Simulation summary

* 3C-carborundum (space group #216), (N_C–B_C) defect complex, 3C polytype, charge +1, spin 1/2, about Cs symmetry, nucleus: Si with 3 C at 1.87 to 1.90 Å and 1 B at 1.98 Å, 1.98 Å from the atom with the most spin, mean of 2 alike: PBEsol on HSE06 geometries (remark: the isotropic part lacks core polarization) isotropic part of the ²⁹Si hyperfine tensor -18.1 MHz, ²⁹Si anisotropic HFCC A_aniso (A∥ = A_iso + 2A_aniso) -11.7 MHz
* diamond cubic Si (space group Fd-3m), In on Si's site next to Pt on Si's site, charge 0, spin 1/2, about Cs symmetry, nucleus: Si with 4 Si at 2.36 Å, 7.85 Å from the atom with the most spin, mean of 2 alike: DD-PBE0 on HSE06 geometries (remark: the isotropic part lacks core polarization) isotropic part of the ²⁹Si hyperfine tensor -10.7 MHz, ²⁹Si anisotropic HFCC A_aniso (A∥ = A_iso + 2A_aniso) -2.27 MHz